Simulation summary

HSE06 predicts that Si on Al's site next to a vacancy of N in wurtzite AlN (P63mc) (net spin 1 μB at charge -1 and 0 μB at charge -2, in a metastable form at charge -2) (remark: one charge is never the lowest (negative U); such values missed their lab check) has an emission width at 0 K (hole capture at charge -2) of 0.53 eV.